With RPBE//r2SCAN+rVV10, we obtain for the etch step (*Ge)3GeBr + H2O(g) → (*Ge)3Ge(OH) + HBr(g) (H2O replacing Br) on Ge(111):Br with one Br per top Ge (1.25 nm² cell) (remark: not checked against measurements) an adsorption energy before reaction (negative if bound) of 0.04 eV, a reaction energy (from the separated reactants to the separated products) of 0.47 eV, a reaction energy (from the separated reactants to the adsorbed products, before desorption) of 0.45 eV and a desorption energy of the gaseous product of 0.02 eV.

With ωB97M-V//r2SCAN+rVV10, we obtain for the ligand transfer F* + PCl3 → Cl* + PFCl2, which hands Cl to a top Si atom (originally bonded to 3 O and 1 F) on crystalline SiO₂ in the α-cristobalite form, (101) face, with 4.9 F atoms/nm² (1.63 nm² cell) (remark: not checked against measurements) an adsorption energy before reaction (negative if bound) of -0.37 eV, a reaction energy (from the separated reactants to the separated products) of 0.15 eV, a reaction energy (from the separated reactants to the adsorbed products, before desorption) of -0.08 eV and a desorption energy of the gaseous product of 0.24 eV.

With RPBE//r2SCAN+rVV10, we obtain for the reaction AsH3(g) → AsH2* + H* (dissociative adsorption; AsH2 goes to the In atom and H to the As atom) at two bonded surface atoms (bare In and bare As) on GaAs(110) surface without adsorbates (1.35 nm² cell) (remark: not checked against measurements) an adsorption energy before reaction (negative if bound) of -0.06 eV and a reaction energy (from the separated reactants to the product) of -0.14 eV.

Calculations on the ligand transfer F* + AlCl(CH3)2 → CH3* + AlFCl(CH3), which hands CH3 to the added Al atom (originally bonded to 5 F; already with 1 CH3 in place of as many F) on α-AlF3(01-12) with one added AlF3 unit (1.92 nm² cell) with r2SCAN+rVV10 (remark: not checked against measurements) yield an adsorption energy before reaction (negative if bound) of -2.26 eV, a reaction energy (from the separated reactants to the separated products) of 0.50 eV, a reaction energy (from the separated reactants to the adsorbed products, before desorption) of -2.54 eV and a desorption energy of the gaseous product of 3.03 eV.

Calculations on the reaction SiH3CH3(g) → SiH2CH3* + H* (dissociative adsorption; SiH2CH3 goes to the Ge atom and H to the Si atom) at the two atoms of one dimer (bare Si and bare Ge) on clean, fully strained Si₀.₅Ge₀.₅(001)-2×1, lattice-matched in plane to Si (strain −2.0%) (2.36 nm² cell) with rev-vdW-DF2//r2SCAN+rVV10 (remark: not checked against measurements; one random arrangement of the alloy) yield an adsorption energy before reaction (negative if bound) of -0.57 eV and a reaction energy (from the separated reactants to the product) of -1.59 eV.

With rev-vdW-DF2//r2SCAN+rVV10, we obtain for the etch step (*N)2(*NH)SiF + HF(g) → (*N)(*NH)SiF2 + *NH (HF breaking the Si-N back bond (to *N), with a neighbouring group of the surface as the proton's relay) on Si₃N₄ (amorphous, surface NH₂: 4.3 nm⁻², surface NH: 4.3 nm⁻²) (at the Si that starts bonded to F at 1.61, N at 1.70, N at 1.78 and N at 1.82 Å, whose 1.82 Å bond breaks, 1.16 nm² cell) (remark: not checked against measurements; one patch of a glass that a learned potential made; one site of one small amorphous model; the surface is metastable, as it has a lower form) an adsorption energy before reaction (negative if bound) of -0.67 eV and a reaction energy (from the separated reactants to the product, at the best site found) of -1.90 eV.

With RPBE//r2SCAN+rVV10, we obtain for the reaction AsH2C(CH3)3(g) → AsHC(CH3)3* + H* (dissociative adsorption; AsHC(CH3)3 goes to the In atom and H to the P atom) at two top atoms that face each other across a trough (bare In and bare P) on clean (110)-oriented InP surface (1.47 nm² cell) (remark: not checked against measurements) an adsorption energy before reaction (negative if bound) of -0.12 eV and a reaction energy (from the separated reactants to the product) of -0.01 eV.

With HSE06-D3(BJ)//r2SCAN+rVV10, we obtain for the ligand transfer F* + Zn(CH3)2 → CH3* + ZnF(CH3), which hands CH3 to a top Al atom (originally bonded to 4 F and 2 O) on amorphous form of AlOF (1.39 nm² cell) (remark: not checked against measurements; one site of one small amorphous model; the starting site has a lower form) an adsorption energy before reaction (negative if bound) of -0.73 eV, a reaction energy (from the separated reactants to the separated products) of 1.06 eV, a reaction energy (from the separated reactants to the adsorbed products, before desorption) of -0.62 eV and a desorption energy of the gaseous product of 1.68 eV.

With HSE06-D3(BJ)//r2SCAN+rVV10, we obtain for the reaction O-Hf(C5H5)(NMe2)2* + H2O → O-Hf(C5H5)(NMe2)(OH)* + HNMe2 (co-reactant's ligand exchange; following O-H* + HfCp(NMe2)3 → O-Hf(C5H5)(NMe2)2* + HNMe2; the grafted Hf is bonded to two O and one OH of the surface) on hydroxylated ZrO₂ (monoclinic) (001), 7.5 bridging OH/nm^2 (1.07 nm² cell) (remark: not checked against measurements) an adsorption energy before reaction (negative if bound) of -0.85 eV, a reaction energy (from the separated reactants to the separated products) of -0.56 eV, a reaction energy (from the separated reactants to the separated products, at the best site found) of -1.07 eV, a reaction energy (from the separated reactants to the adsorbed products, before desorption) of -0.65 eV and a desorption energy of the gaseous product of 0.09 eV.

With HSE06-D3(BJ)//r2SCAN+rVV10, we obtain for the reaction GeH3Cl(g) → GeH3* + Cl* (dissociative adsorption) at two neighbouring rebonded atoms at a step's foot (bare Si and bare Si) on otherwise H-saturated Si(001)(2×1) containing rebonded SB steps (4.73 nm² cell) (remark: not checked against measurements) an adsorption energy before reaction (negative if bound) of -0.60 eV and a reaction energy (from the separated reactants to the product) of -3.09 eV.

With rev-vdW-DF2//r2SCAN+rVV10, we obtain for the reaction N-H* + Si2Cl6 → N-Si(SiCl3)Cl2* + HCl (first ligand exchange; SiCl3 = trichlorosilyl) on NH-terminated TiN(111) with NH at every N site of the next layer (0.93 nm² cell) (remark: not checked against measurements) an adsorption energy before reaction (negative if bound) of -0.46 eV, a reaction energy (from the separated reactants to the separated products) of 0.58 eV, a reaction energy (from the separated reactants to the separated products, at the best site found) of -0.64 eV, a reaction energy (from the separated reactants to the adsorbed products, before desorption) of 0.33 eV and a desorption energy of the gaseous product of 0.25 eV.

Calculations on the ligand transfer F* + HCOOH → HCOO* + HF, which hands HCOO to a top Ga atom (originally bonded to 5 F) on 5-fold site on the GaF₃(01-12) surface (2.01 nm² cell) with HSE06-D3(BJ)//r2SCAN+rVV10 (remark: not checked against measurements) yield an adsorption energy before reaction (negative if bound) of -1.77 eV, a reaction energy (from the separated reactants to the separated products) of -1.06 eV, a reaction energy (from the separated reactants to the adsorbed products, before desorption) of -2.30 eV and a desorption energy of the gaseous product of 1.24 eV.

Calculations on the ligand transfer F* + AlCl(CH3)2 → CH3* + AlFCl(CH3), which hands CH3 to a top In atom (originally bonded to 3 O and 3 F; already with 1 CH3 in place of as many F) on fluorinated bixbyite In2O3(111), with 3.4 F per nm² (1.78 nm² cell) with r2SCAN+rVV10 (remark: not checked against measurements; the reagent may bind far more strongly at the surface's O) yield an adsorption energy before reaction (negative if bound) of -2.37 eV.

Calculations on the reaction B(C2H5)3(g) → B(C2H5)2* + C2H5* (dissociative adsorption; B(C2H5)2 goes to the N rest atom and C2H5 to the Ga adatom) at an adatom and the nearest rest atom (bare Ga and bare N) on clean GaN(000-1)-2×2 with Ga adatoms (1.05 nm² cell) with rev-vdW-DF2//r2SCAN+rVV10 (remark: not checked against measurements) yield an adsorption energy before reaction (negative if bound) of -0.93 eV and a reaction energy (from the separated reactants to the product) of -2.83 eV.

With rev-vdW-DF2//r2SCAN+rVV10, we obtain for the etch step CH2F2(g) → CH2F (on 1 O) + F (on 1 Ge) (CH2F2 breaking its C-F bond) on bare (110) surface of rutile GeO₂ (1.07 nm² cell) (remark: not checked against measurements; sensitive to the slab's thickness) an adsorption energy before reaction (negative if bound) of -0.63 eV and a reaction energy (from the separated reactants to the product) of -1.71 eV.

With rev-vdW-DF2//r2SCAN+rVV10, we obtain for the reaction SiHMe3 → SiMe3* + H* (dissociative adsorption) on pristine Cu(111) surface (0.88 nm² cell) (remark: not checked against measurements) an adsorption energy before reaction (negative if bound) of -0.51 eV and a reaction energy (from the separated reactants to the product) of -0.69 eV.